PBEsol gives CuAgCdSiS2Te2 in C2, No. 5 a computed band gap Eg of 0.24 eV. SevenNet-0 (machine-learned potential) predicts that the Mg-Y-Fe compound Mg2YFe2 in I4/mmm, No. 139 (remark: without LO-TO splitting) has an ω_max(Γ) of 288 cm-1.